First-principles data

When a (100) slab of alpha-ZrSi (t_film = 13.9 Å) is calculated with r2SCAN (remark: doubtful: it includes the strain energy of another functional's geometry), the surface energy is 2.5 J m-2. We ran PBE+D3(BJ) on the (110) surface of zinc-blende CdSe (space group F-43m) (12.9 Å film) (remark: doubtful: it includes the strain energy of another functional's geometry) and found that its surface energy is 0.5 J m-2. We ran PBEsol on a (11-20) slab of trigonal cesium rubidium tin fluoride (CsRbSnF6) (space group No. 156) (t_film = 6.2 Å) and found that its surface energy is 0.2 J m-2. When a (11-20) slab of trigonal gallium aluminum antimonide (GaAl2Sb3) (space group No. 156) (t_film = 4.4 Å) is calculated with PBE+D3 (remark: doubtful: it includes the strain energy of another functional's geometry), the surface energy is 0.6 J m-2. We ran PET-OMat-S+D3(BJ) (machine-learned potential) on a (110) slab of CsCl-type RbBr (space group No. 221) (t_film = 11.5 Å) and found that its surface energy is 0.3 J m-2. When the (110) surface of MnCoSb4 (space group P2/m) (8.6 Å film) is calculated with PBEsol, the surface energy is 0.9 J m-2. We ran LDA on the (10-10) surface of YTaC2 (space group R-3m) (3.8 Å film) and found that its surface energy is 3.2 J m-2. When a (100) slab of tetragonal Y-Mn-Al compound YMnAl (space group No. 129) (t_film = 4.2 Å) is calculated with PBEsol (remark: doubtful), the surface energy is 1.5 J m-2.